Computed values

formula & space group & method & result \\
\hline
CoGaV3Se8 & R3m & r2SCAN & bulk over shear modulus 1.60; longitudinal sound speed 4.43 km/s; transverse sound speed 2.59 km/s; mean sound speed 2.87 km/s; Debye temperature 312 K; minimum lattice thermal conductivity 0.71 W/(m K) \\
NpGaNaO₅ & C2/c & r2SCAN & sizes of spin moments (with spin-orbit coupling, Np) 0.94 μB \\
Cr₂YSrO₈ & F222 & r2SCAN+U & nearest neighbours (Cr–O) 1.64 Å; nearest neighbours (Y–O) 2.34 Å; nearest neighbours (Sr–O) 2.44 Å \\
PdRh₃Ti₈ & P4/mmm & r2SCAN & interband ε2 (3 eV) 14; interband ε2 (5 eV) 10 \\
Rb2PbHBr5 & Cmc21 & r2SCAN+rVV10 & mean Bader basin volume (Rb) 27.6 Å³; mean Bader basin volume (Pb) 25.9 Å³; mean Bader basin volume (H) 5.5 Å³; mean Bader basin volume (Br) 41.3 Å³ \\
WAl2 & Cmcm & r2SCAN & resistivity times mean free path along worst axis 49.4 ×10⁻¹⁶ Ω m² \\
InZn₂La₈ & C2/m & r2SCAN & nearest neighbours (La–Zn) 2.96 Å; nearest neighbours (La–In) 3.40 Å \\
GeAs₄Se₈ & F-43m & r2SCAN+rVV10 & gap slope with pressure -11.0 meV/GPa; calculated gap slope with log volume 0.44 eV; calculated least direct gap slope with log volume -0.03 eV; hydrostatic bulk modulus 40.2 GPa \\
SnTl₂F₄ & P2₁/m & r2SCAN & volume 20 Å³/atom \\
GaCo₂Ca₂C & Immm & r2SCAN & nearest neighbours (Co–C) 1.77 Å; nearest neighbours (Co–Ga) 2.37 Å; nearest neighbours (Ca–C) 2.60 Å \\
Pt₄YLa₃ & P-1 & r2SCAN & field gradient Vzz (Y) 1.63 ×10²¹ V/m²; field gradient's asymmetry (Y) 0.93 \\
V₆BaO₁₁ & Cmcm & r2SCAN+U & shear modulus 81.9 GPa; Young's modulus 215 GPa; Poisson ratio 0.31; density 5.24 g/cm³; hydrostatic bulk modulus 187 GPa; universal anisotropy index 0.33 \\